MEAM (force field) run on Pt2Mo-type VNi2 in Immm, +1.6% biaxial strain in the (010) plane, other dimensions held (remark: doubtful: it relaxed to a cell whose proportions differ from the given one's by over 8%; without LO-TO splitting) finished: ω_max(Γ) = 361 cm⁻¹